Computed values

## monoclinic ordered Sc0.875Al0.125N (space group P2/m), neutral vacancy on the Sc sublattice (site 1 of 5), cell size N_atoms = 32
GGA-PBEsol results
remark: doubtful
total spin magnetic moment of the cell: 0.485 Bohr magnetons
largest local magnetic moment (spin contribution): 0.137 Bohr magnetons

## monoclinic RuP (space group C2/m)
GGA-PBEsol results
lattice constant a: 5.976 Å
unit-cell parameter b: 6.735 Å
lattice constant c: 3.111 Å
calculated density: 8.199 g/cm³
average distance from each atom to its closest neighbor: 2.379 Å
mean Ru–neighbor distance (6 nearest neighbors): 2.411 Å
measured: RuP (Pnma): density 8.194 g/cm³ (x-ray)

## tetragonal ordered MgSe0.5Te0.5 (space group I-42d)
HSE results
atomic volume: 29.7 A^3/atom

## tetragonal Sn2AgMgSr (space group I-4m2), (100) face, 6.9-Å-thick slab
HSE results
theoretical energy gap: 0.00 eV